* monoclinic BiGaO3 [Cm]: DFT-HSE06 theoretical least direct gap 3.92 eV
* cubic CoCs3F6 [Fm-3m]: DFT-HSE06 theoretical least direct gap 5.49 eV
* orthorhombic CsF5MgPt [Imma]: DFT-HSE06 theoretical least direct gap 3.07 eV
* monoclinic osmium pentachloride [C2/m]: r2SCAN+rVV10 theoretical least direct gap 0.96 eV
* tetragonal copper tantalum sulfide [I-42m]: DFT-HSE06 theoretical least direct gap 1.76 eV
* orthorhombic Ga2Mn2O11Sr4 [Cmmm]: DFT-r2SCAN theoretical least direct gap 0.57 eV
* monoclinic AsClIrTe2 [P21]: DFT-HSE06 theoretical least direct gap 1.20 eV
* cubic Ca3CdS4 [Pm-3m]: DFT-HSE06 theoretical least direct gap 1.48 eV
* rhombohedral AlCl7CsGd [R-3]: DFT-r2SCAN theoretical least direct gap 2.49 eV
* rhombohedral cesium hexafluoroantimonate [R-3]: r2SCANh theoretical least direct gap 7.71 eV, density 4.24 g/cm³, energy above competing phases -101 meV/atom
* orthorhombic lithium dihydrogen phosphate [Fdd2]: DFT-HSE06 theoretical least direct gap 7.72 eV, density 1.89 g/cm³, energy above competing phases 55 meV/atom; vs experiment: LiH2PO4 (Pna21): density 2.03 g/cm³
* Li3Ag2FeCl8 [C2/m]: r2SCAN+U theoretical least direct gap 0.86 eV